DFT results

Calculations on a defect pair of antisite B on the N sublattice and a N vacancy defect (B_N–v_N) in h-BN in P6_3/mmc (expt. lattice, Q = +1) with r²SCAN (remark: such values missed their lab check, which had only other elements) yield a defect-induced change in the 1s binding energy of one boron atom 0.8 Å from the center of the defect (initial-state model, relative to the perfect crystal) of 0.91 eV, a defect-induced change in the 1s binding energy of one boron atom 1.2 Å from the center of the defect (initial-state model, relative to the perfect crystal) of -1.54 eV, a defect-induced change in the 1s binding energy of one boron atom 2.0 Å from the center of the defect (initial-state model, relative to the perfect crystal) of 2.92 eV, a defect-induced change in the 1s binding energy of one boron atom 2.1 Å from the center of the defect (initial-state model, relative to the perfect crystal) of -0.44 eV, a defect-induced change in the 1s binding energy of one boron atom 2.5 Å from the center of the defect (initial-state model, relative to the perfect crystal) of 1.54 eV and a defect-induced change in the 1s binding energy of one boron atom 2.7 Å from the center of the defect (initial-state model, relative to the perfect crystal) of -0.51 eV. Calculations on an ordered monolayer of the carboxylic acid C13H26O2 (R-COOH → RCOO* + H*, R = dodecyl, H* on a surface anion) on uncovered (110) surface of SnO2 with the rutile structure with r2SCAN+rVV10 on rev-vdW-DF2 geometries (remark: this kind of calculation missed its lab check; sensitive to the slab's thickness; at one density or more, not every molecule is bonded to the surface; at one density or more, protons moved, so the layer isn't quite the equation's product) yield an optimal packing density among 2.33, 3.11 and 4.66 (lowest energy per molecule) of 2.33 molecules/nm². With r2SCAN on HSE06 geometries, we obtain for F on O's site next to Y on Hf's site in HfO2 in Pca21 (charge +1, spin 1/2, on the O site with 3 Hf at a mean 2.10 Å, about C1 symmetry, nucleus: O with 3 Hf at 2.09 to 2.17 Å, 2.7 Å from the atom with the most spin) (remark: the electron may be partly the host's own; in a test radical the isotropic part was over 25% off the all-electron value) a ¹⁷O hyperfine coupling (Axx + Ayy + Azz)/3 of -10.2 MHz and an anisotropic part b of the ¹⁷O hyperfine interaction (A∥ = a_iso + 2b) of -10.1 MHz. Calculations on interstitial I in TaC in Fm-3m (most stable site, I takes a site of C and pushes that atom out, I next to 6 Ta and 12 C, host C displaced off the lattice sites) with r²SCAN yield an I vibrational energy ħω (lowest of three modes, frozen host lattice) of 25 meV, an I LVM energy (middle of 3 modes, fixed host) of 28 meV and a highest vibrational mode energy ħω of I (host atoms fixed) of 30 meV.